First-principles data

Task: estimate the ωB97X-D3(BJ) result for the gas-phase ligand exchange Rh(C2H4)2(acac) + AlCl3 → Rh(C2H4)2Cl + Al(acac)Cl2 (acac: acetylacetonate).
Answer: reacting Rh-O bond length in reactant 1 2.05 Å, Mayer bond order of the first reactant's reacting rhodium–oxygen bond 0.72, Hirshfeld charge q_Rh in reactant 1 0.36 e, reacting Al-Cl bond distance in reactant 2 2.07 Å, Mayer bond order of the reacting Al-Cl bond in the second reactant 1.27 and net atomic charge of Al in the second reactant from Hirshfeld analysis 0.54 e